formula  case  method  remark  isotropic hyperfine coupling constant a_iso for ¹¹⁵In [MHz]  axial hyperfine parameter b for indium-115 (with A∥ = a + 2b) [MHz]
wurtzite zinc monoxide  In replacing Zn neighboring N replacing O (InZn–NO), charge +1, spin 1/2, about C1 symmetry, nucleus: In with 3 O at 2.05 to 2.07 Å and 1 N at 2.07 Å, part of the defect, 2.07 Å from the atom with the most spin  r2SCAN on HSE06 geometries  the isotropic part lacks core polarization  -199  3.43
wurtzite gallium mononitride  In replacing Ga neighboring Li replacing Ga (InGa–LiGa), charge 0, spin 1, about C1 symmetry, nucleus: In with 4 N at 2.09 to 2.12 Å, part of the defect, 3.81 Å from the atom with the most spin  PBEsol on HSE06 geometries  the isotropic part lacks core polarization  -23.6  3.50
bixbyite indium sesquioxide  Ge replacing In neighboring Mg replacing In (GeIn–MgIn), charge +1, spin 1/2, on the In site with 6 O at a mean 2.18 Å and the In site with 6 O at a mean 2.19 Å, about C1 symmetry, nucleus: In with 5 O at 2.09 to 2.19 Å, 2.6 Å from the atom with the most spin  DD-PBE0 on HSE06 geometries  a lower, rearranged state exists; the isotropic part lacks core polarization  -183  1.40
zinc-blende indium monophosphide  Mg replacing In neighboring a P-on-In antisite defect (MgIn–PIn), charge 0, spin 1/2, about C1 symmetry, nucleus: In with 4 P at 2.54 to 2.61 Å, 6.46 Å from the atom with the most spin  DD-PBE0 on HSE06 geometries  the isotropic part lacks core polarization  141  6.69